First-principles data

Q: What does r2SCAN give for a nanosheet of SnGeS3 in P21/c, monoclinic (1 layer)?
A: The electron affinity χ is 3.70 eV.

Task: estimate the HSE06@PBE result for a nanosheet of ZrCl2.
Answer: electron affinity χ 2.46 eV

Q: What does LDA give for ZrSnS4(110) in Imma, orthorhombic (5.1 Å film)?
A: The electron affinity χ is 5.28 eV.

Q: What does vdW-DF2 give for a nanosheet of 2H-WTe2 (2 layers)?
A: The electron affinity χ is 3.92 eV.

Q: What does LDA give for a sheet of 3R-WS2 in R3m (2 layers) (remark: doubtful)?
A: The electron affinity χ is 4.08 eV.

Task: estimate the PBE+D3(BJ) result for a nanosheet of HfSSe in P3m1, trigonal (1 layer).
Answer: electron affinity χ 5.00 eV

Q: What does PBEsol give for the (010) surface of ZnCl2 in Pna21 (7.8 Å film)?
A: The electron affinity χ is 3.81 eV.

Q: What does r2SCAN give for a nanosheet of ordered SnS0.5Se0.5 in Pmc21, orthorhombic (3 layers) (remark: doubtful)?
A: The electron affinity χ is 3.62 eV.

Experiment gives the (110) surface of InP (F-43m) an electron affinity of 4.38 eV (single crystal, (110) face, photoelectric threshold minus gap).
Q: What does HSE06@PBE give for zinc-blende InP(110) in F-43m, cubic (12.6 Å film)?
A: The electron affinity χ is 4.01 eV.

Q: What does LDA give for GaVC2(11-20) in R3m, rhombohedral (8.2 Å film)?
A: The electron affinity χ is 4.24 eV.

Task: estimate the MS2 result for a sheet of Sn2BiNbO6 in R3 (1 layer).
Answer: electron affinity χ 2.87 eV

Task: estimate the r2SCAN+D3(BJ) result for a nanosheet of BiSbSeTe2 in R3m, rhombohedral (1 layer) (remark: doubtful).
Answer: electron affinity χ 4.61 eV

Task: estimate the HSE03 result for a nanosheet of GaS.
Answer: electron affinity χ 3.62 eV

Task: estimate the HSE06@PBE result for a nanosheet of ZrPtS2Se2 in Pm, monoclinic (2 layers) (remark: doubtful).
Answer: electron affinity χ 5.27 eV

Q: What does TPSS give for a slab cut parallel to the (11-20) plane of K2PtC2 (about 10 Å thick (on the ordered crystal's own axes), with Na for the outermost K)?
A: The electron affinity χ is 2.77 eV.

Measurements on AlN (wurtzite, P63mc) find an electron affinity of 1.9 eV (298 K).
Q: What does BLYP give for AlN(110) in Fm-3m, cubic (21.5 Å film)?
A: The electron affinity χ is 2.93 eV.